First-principles data

We ran r2SCAN on zinc chromium nitride (ZnCrN<sub>2</sub>) (space group I-42d) and found that its Drude plasma energy ħΩ_p is 0.99 eV, its r.m.s. Fermi speed is 1.96 ×10⁵ m/s, its bulk resistivity × electron mean free path is 104 ×10⁻¹⁶ Ω m², its minimum plasma frequency is 0.77 eV, its maximum Drude plasma frequency is 1.08 eV and its resistivity scaling figure of merit ρλ for the best axis is 85.8 ×10⁻¹⁶ Ω m². We ran r²SCAN+rVV10 on ordered Cs<sub>1.5</sub>Na<sub>0.5</sub>AgBi (space group Pm) and found that its effective hole mass along a direction tilted 14° from the normal to the a–b plane is 3.1 m_0, its hole eff. mass (b direction) is 3.4 m_0 and its hole mass 14° off the a-axis is 6.1 m_0. When YbCmS<sub>3</sub> (space group Cmcm) is calculated with HSE06, the calculated energy gap is 1.5 eV. We ran r2SCAN on lithium holmium tetraphosphate (LiHoP<sub>4</sub>O<sub>12</sub>) (space group C2/c) and found that its average Bader charge of Li is 0.91 e, its average Bader charge of Ho is 2.38 e, its average Bader charge of P is 3.89 e and its average Bader charge of O is -1.57 e. When orthorhombic URe<sub>2</sub> is calculated with r2SCAN, the modulus of elasticity in shear is 29.0 GPa, the Young's modulus is 82.8 GPa, the Poisson's ratio (μ) is 0.43, the mass per unit volume is 18.6 g/cm^3, the bulk modulus B is 184 GPa and the universal elastic anisotropy (A<sub>U</sub>) is 2.6. We ran r2SCAN on Sc<sub>6</sub>GeSe<sub>5</sub> (space group C2/m) and found that its real part of the dielectric function at 633 nm is 3.6 and its imaginary relative permittivity (2nk) at 633 nm is 3.8. When Cm(CN<sub>2</sub>)Cl (space group P2<sub>1</sub>/m) is calculated with r²SCAN shifted to the HSE06 gap, the n(0) is 2.11, the electronic contribution to the dielectric constant is 4.46, the n(589 nm) is 2.16, the birefringence in the long-wavelength limit is 0.413, the birefringence value (Δn) at λ = 589 nm is 0.451 and the V<sub>d</sub> is 33. When Nb2Co3Si (space group P63/mmc) is calculated with r2SCAN, the E<sub>f</sub> is -0.4 eV atom⁻¹. We ran r2SCAN on Ba<sub>3</sub>AlHO<sub>4</sub> (space group Pnma) and found that its elastic tensor component C<sub>11</sub> is 117 GPa, its elastic tensor component C<sub>12</sub> is 51.3 GPa, its elastic tensor component C<sub>13</sub> is 42.7 GPa, its elastic tensor component C<sub>22</sub> is 138 GPa, its elastic tensor component C<sub>23</sub> is 58.8 GPa and its elastic tensor component C<sub>33</sub> is 98.5 GPa. When intermetallic FeRh<sub>3</sub>Al<sub>4</sub> (space group P4/mmm) is calculated with r2SCAN, the incompressibility is 190 GPa. When MnInO3 (space group P63cm) is calculated with r²SCAN+U, the electron density-of-states effective mass is 0.63 m_0, the N<sub>c</sub> at 300 K is 1.2e+19 cm⁻³, the ΔE to next CB (same spin) is 0.00 eV, the spin splitting between the conduction band edges is 0.61 eV, the m<sub>h</sub>* is 7.8 m_0 and the DOS effective mass m*<sub>DOS</sub> (holes) is 8.4 m_0. When La2CoNi (space group Amm2) is calculated with r2SCAN, the E<sub>f</sub> is -0.1 eV atom⁻¹. We ran r2SCAN on intermetallic Mg<sub>4</sub>PtCu (space group I422) and found that its Drude plasma energy ħΩ_p is 6.08 eV, its r.m.s. Fermi speed is 8.72 ×10⁵ m/s, its bulk resistivity × electron mean free path is 12.6 ×10⁻¹⁶ Ω m², its minimum plasma frequency is 5.06 eV, its maximum Drude plasma frequency is 6.53 eV and its resistivity scaling figure of merit ρλ for the best axis is 11.2 ×10⁻¹⁶ Ω m². We ran r2SCAN on AgHf<sub>2</sub>TeO<sub>8</sub> (space group Cmmm) (remark: elastically unstable) and found that its elastic tensor component C<sub>44</sub> is -7.5 GPa, its elastic tensor component C<sub>55</sub> is 64.3 GPa and its elastic tensor component C<sub>66</sub> is 45.0 GPa. When RbIrTeO<sub>6</sub> (space group P312) is calculated with r2SCAN, the in-plane (ab) electron effective mass is 23 m_0. When β-thallium triborate is calculated with HSE06, the calculated energy gap is 5.3 eV.